Simulation summary

At the OFR2 level, Hf3TiPt18In2 (space group I4mm) shows a density of electronic states g(E) within roughly 0.4 eV on either side of the Fermi level of 0.409 states/eV per atom.

At the HSE06 level, the point defect Ga_Rh^0 in Rh2Ga5 (space group P-1) (28-atom cell) shows a density of electronic states g(E) within roughly 0.4 eV on either side of the Fermi level of 0.224 states/eV per atom.

At the r2SCAN level, FeCo3B4 (space group Pm) shows a density of electronic states g(E) within roughly 0.4 eV on either side of the Fermi level of 0.443 states/eV per atom, an electron spin polarization in an energy window around E_F of -24.79 % and a largest atomic spin magnetic moment of 1.719 μ_B.

At the HSE06 level, the point defect Au_Ru^0 in La5Ru2Au (space group Fmmm) (32-atom cell) shows a density of electronic states g(E) within roughly 0.4 eV on either side of the Fermi level of 0.804 states/eV per atom.

At the LDA level, CeMnFeGe2 (space group I-4m2) shows a density of electronic states g(E) within roughly 0.4 eV on either side of the Fermi level of 2.135 states/eV per atom, an electron spin polarization in an energy window around E_F of -29.43 % and a largest atomic spin magnetic moment of 2.006 μ_B.

According to optPBE-vdW, the point defect Au_Pd (site 1 of 2) in D022 Pd3In (1 in 24) has a density of electronic states g(E) within roughly 0.4 eV on either side of the Fermi level of 0.480 states/eV per atom.

At the rMS-RPBEl level, the point defect As_Pt in Pt2In3 (space group P-3m1) (1 in 12) shows a density of electronic states g(E) within roughly 0.4 eV on either side of the Fermi level of 0.266 states/eV per atom.

According to HSE12s, the point defect Pd_Pt in Mo5RuPtAl (space group Pmm2) (1 in 4) has a density of electronic states g(E) within roughly 0.4 eV on either side of the Fermi level of 0.452 states/eV per atom.